oxygen vacancy near the a-ZrO2/a-Al2O3 interface, 1.9 Å into the amorphous Al2O3 from interface 1, at a site bonded to 3 Al, Fermi level at the VBM of amorphous ZrO2, against O2 molecules by r2SCAN (remark: one site in one model; includes a wider rearrangement of the stack; not checked against measurements) → formation energy of the +1 charge state 4.11 eV
OH-terminated α-cristobalite SiO2(101) with 4.9 single Si-OH groups per nm², band of the rock of CH2 bonded to C and N (mixed with the rock of CH2 bonded to two C; the highest in wavenumber of 4 such; one mode per cell) at the reacting site after the step O-H* + SiMe3(NC4H8) → O-SiMe2(NC4H8)* + CH4, 1.6 nm² cell by r2SCAN+rVV10 (remark: the product may have lower forms) → weight of the assigned motion in the band 45 %
monoclinic Ga2O3, Ge_Ga-O_i associate, charge 0, spin 1/2, on the Ga site with 4 O at a mean 1.84 Å, about C1 symmetry by HSE06 (remark: this charge is never the stable one) → spin population summed over all Ga atoms -0.01 electrons, spin population summed over all Ge atoms 0.00 electrons, spin population summed over all O atoms 1.01 electrons
OH- and H-capped Si0.5Ge0.5(100) (each dimer's Si bearing OH, its Ge bearing H, on alternate sides of the row), etch step (*Ge)(*GeH)(*Si)Si(OH) + HF(g) + HF(g) → (*Ge)(*GeH)(*Si)SiF + HF(g) + H2O(g) (HF replacing OH, with a second HF as the proton's relay), at a site where one Si atom starts bonded to O at 1.66, Si at 2.37, Ge at 2.39, Ge at 2.46 Å, 1.22 nm² cell by transition-state theory on ωB97M-V//r2SCAN+rVV10 (remark: r2SCAN+rVV10 missed its lab check on barriers; one random arrangement of the alloy) → log10 of the kinetic constant in s⁻¹ for the adsorbed molecule passing over the barrier at 25 °C -0.3, log10 of the kinetic constant in s⁻¹ for the adsorbed molecule passing over the barrier at 250 °C 4.8, log10 of the kinetic constant in s⁻¹ for the adsorbed molecule passing over the barrier at 600 °C 7.4
intermediate (IM) formed from TiCl4 and GeH2 en route to the insertion product Ti(GeH2Cl)Cl3 in the gas phase, singlet, with both the old and the new bonds, off the path by ωB97X-D3(BJ) → r(Ti–Cl) of the scissile bond 2.48 Å, Mayer bond order of the Ti–Cl bond broken in the reaction 0.57, r(Ti–Ge) for the bond made in the reaction 2.72 Å, Ti-Ge Mayer bond order (bond formed by the reaction) 0.54, r(Ge–Cl) for the bond made in the reaction 2.32 Å, Ge-Cl Mayer bond order (bond formed by the reaction) 0.66
intact Al–O bond close to the Al2O3/In0.5Ga0.5As(001) interface with As termination, 1.0 Å into the amorphous Al2O3 from interface 1, the upper As-terminated (001) face of In0.5Ga0.5As against Al2O3, total charge 0, reaction: Al-O + NH3 → Al-NH2 + H-O by RPBE (remark: one path at one site in one model; the bonds that change differ from those named; an end point may not be fully relaxed; the products have a lower arrangement; not checked against measurements) → ETS − EFS 0.48 eV, reaction energy 2.32 eV
pristine In0.5Ga0.5As(110), O atom (bonded to Mo) of intact adsorbed MoO2Cl2, coverage 0.69 per nm² by PBEsol ΔSCF on r2SCAN+rVV10 geometries (remark: its lab check passed, but had no case like this; the alloy is an ordered stand-in; less sure, as electrons probably drifted into a level that the hole pulls down) → O 1s core ionization energy (relative to the vacuum level of the surface with no adsorbate, calibrated using one experimental peak) 535.71 eV
hexagonal BN, C_B-V_N associate, at the measured lattice, charge -2, atom: C with 2 B at 1.48 to 1.55 Å and 1 N at 1.85 Å, part of the defect by r2SCAN → ground-state q_Bader(C) -1.50 e